With HSE06, we obtain for rhombohedral Sc2CoO in R-3m (uniaxially strained by -3% along [0001]) a density of states within about 0.2 eV of the Fermi level of 0.443 states/eV per atom, a mean Fermi velocity of 4.670 10⁵ m/s, an energy relative to the unstrained cell of 8.389 meV/atom and a uniaxial stress, positive in tension of -6.287 GPa.
With optB86b-vdW, we obtain for tetragonal In2Ir2La in I4/mmm a density of states within about 0.2 eV of the Fermi level of 0.545 states/eV per atom.
Calculations on tetragonal CoOs4Hf5 in P4/mmm (biaxially strained by -1.5% in the (001) plane) with AM05 (remark: doubtful) yield a density of states within about 0.2 eV of the Fermi level of 0.460 states/eV per atom.
Calculations on Mg2Ti4CN in P-3m1 (-1% uniaxial strain along [0001]) with WC yield a density of states within about 0.2 eV of the Fermi level of 0.720 states/eV per atom.